According to DFT-r2SCAN, Mg4CuAu in I422 has a dNN(Cu–Au) of 2.66 angstrom and a dNN(Mg–Cu) of 2.77 angstrom.
At the r²SCAN+rVV10 level, cubic K3Bi in Fm-3m shows a dNN(K–Bi) of 3.69 angstrom and a dNN(K–K) of 3.69 angstrom.
At the DFT-r2SCAN level, La3InGe2 in Immm shows a dNN(La–Ge) of 3.06 angstrom and a dNN(La–In) of 3.26 angstrom.
At the DFT-r2SCAN level, Zr3IrS in Cmcm shows a dNN(Zr–S) of 2.51 angstrom and a dNN(Zr–Ir) of 2.70 angstrom.
At the r²SCAN+rVV10 level, CsAg2ClF2 in P21/m shows a dNN(Ag–F) of 2.29 angstrom, a dNN(Ag–Cl) of 2.61 angstrom and a dNN(Cs–F) of 2.83 angstrom.
At the r²SCAN+rVV10 level, Rb2KLaCl6 in P21/c shows a dNN(La–Cl) of 2.78 angstrom, a dNN(K–Cl) of 3.03 angstrom and a dNN(Rb–Cl) of 3.24 angstrom.
At the r²SCAN+rVV10 level, TaOBr2 in C2/m shows a dNN(Ta–O) of 1.92 angstrom and a dNN(Ta–Br) of 2.57 angstrom.
According to DFT-r2SCAN, YCo9Ge4 in I4/mcm has a dNN(Co–Co) of 2.29 angstrom, a dNN(Co–Ge) of 2.33 angstrom and a dNN(Y–Co) of 3.21 angstrom.
According to DFT-r2SCAN, Rb3Nd2TbO6 in C2/m has a dNN(Tb–O) of 2.34 angstrom, a dNN(Nd–O) of 2.42 angstrom and a dNN(Rb–O) of 2.92 angstrom.
At the r²SCAN+rVV10 level, C3H7NO7Zn in P212121 shows a dNN(H–O) of 1.00 angstrom, a dNN(N–H) of 1.04 angstrom, a dNN(H–C) of 1.10 angstrom, a dNN(C–O) of 1.25 angstrom and a dNN(Zn–O) of 2.05 angstrom.
According to DFT-r2SCAN, YZrAs2 in R-3m has a dNN(Zr–As) of 2.76 angstrom and a dNN(Y–As) of 2.87 angstrom.
At the DFT-r2SCAN level, Sc3RhSi3 in C2/m shows a dNN(Rh–Si) of 2.35 angstrom, a dNN(Si–Si) of 2.41 angstrom and a dNN(Sc–Si) of 2.75 angstrom.
At the DFT-r2SCAN level, Sc6Ga2N in Fm-3m shows a dNN(Sc–N) of 2.16 angstrom and a dNN(Sc–Ga) of 3.10 angstrom.
According to r²SCAN+rVV10, C15H16N2O4S in P-1 has a dNN(H–N) of 1.03 angstrom, a dNN(C–H) of 1.08 angstrom, a dNN(C–O) of 1.21 angstrom, a dNN(C–N) of 1.34 angstrom, a dNN(C–C) of 1.39 angstrom and a dNN(C–S) of 1.68 angstrom.
At the DFT-r2SCAN level, Hf2TiAgC in P4/mmm shows a dNN(Ti–C) of 2.11 angstrom, a dNN(Hf–C) of 2.23 angstrom and a dNN(Hf–Ag) of 3.07 angstrom.
According to DFT-r2SCAN, La6Au2O in P21/c has a dNN(La–O) of 2.58 angstrom and a dNN(La–Au) of 3.06 angstrom.